Computed values

orthorhombic Ta4Co5IrAl6 (Fmm2) by SOGGA (remark: doubtful: it includes the strain energy of another functional's geometry) → energy of formation -0.23 eV/atom
orthorhombic CaCu2O3 (Pmmn), Sc-on-Cu substitution, 25% Sc by r2SCAN meta-GGA (remark: doubtful) → lattice constant b 10.47 Å
monoclinic Au3InSbBi(010) slab (P2_1/m), 8.2 Å film by GGA-PBEsol → density of states within about 0.2 eV of the Fermi level 0.343 states/eV per atom
Ta3MoS7Se (R3m) by DFT-LDA → density of states within about 0.4 eV of the Fermi level 0.517 states/eV per atom